First-principles data

* Fe$_{3}$PtNi$_{4}$ [P4/mmm, no. 123], -0.5% uniaxial strain along [001]: GGA-PBEsol cell volume per atom 11.4 Å3/atom
* ordered In$_{0.75}$Ga$_{0.25}$N [Pm, no. 6], -1.5% biaxial strain in the (001) plane: LDA cell volume per atom 13.7 Å3/atom
* ordered Cd$_{0.5}$Zn$_{0.5}$S [P-6m2, no. 187], started as P-6m2: GGA-PBEsol cell volume per atom 21.5 Å3/atom
* ordered Hf$_{0.6}$Ti$_{0.4}$N [R-3m, no. 166], +1% uniaxial strain along [11-20]: MACE-MPA-0 (machine-learned potential) cell volume per atom 10.9 Å3/atom